DFT results

Calculations on a nearest-neighbor Ga_Si–Zr_Si pair in low quartz (silicon dioxide) (overall spin moment 2 μB when the defect charge is +1, 1 μB when it is 0, metastable arrangement when it is 0) with DD-r2SCAN (remark: it has rearranged away from the named sites; the same atoms are lower as another defect; such values missed their lab check) yield a vertical optical emission energy, conduction band to defect, charge +1 before capture of 5.58 eV, a vertical optical transition energy for electron ionization at q = 0 of 10.28 eV, a vertical PL energy, valence band hole captured by the defect at q = 0 of 0.30 eV and an optical ionization energy (vertical) for hole detrapping from charge +1 of 5.00 eV. With DD-r2SCAN, we obtain for a vacancy of O next to a vacancy of O in HfZrO4 [Pc] (on the O site with 2 Hf + 1 Zr neighbours at a mean 2.11 Å and the O site with 2 Hf + 2 Zr neighbours at a mean 2.19 Å, net spin 1 μB at charge -1 and 0 μB at charge -2, in a metastable form at charge -1) (remark: one charge is never the lowest (negative U); such values missed their lab check) a vertical optical emission energy, conduction band to defect, charge -1 before capture of 0.26 eV and a vertical optical transition energy for electron ionization at q = -2 of 1.77 eV. Calculations on Nb on Hf's site next to Si on Hf's site in monoclinic HfO2 [P21/c] (net spin 1 μB at charge -2 and 2 μB at charge -3) with HISS (remark: may be a broken-symmetry spin state; the pair isn't bound at some charges; the host also self-traps holes; such values missed their lab check) yield a vertical PL energy, valence band hole captured by the defect at q = -3 of 4.76 eV. With DFT (r2SCAN), we obtain for a Rh_Ti center in rutile titania [P4₂/mnm, no. 136] (net moment 2 μB in the +1 state and 1 μB in the 0 state, metastable atomic configuration in the +1 and 0 states) (remark: depends on the cell's size; such energies were too low in their lab check) a vertical optical emission energy, conduction band to defect, charge +1 before capture of 1.22 eV.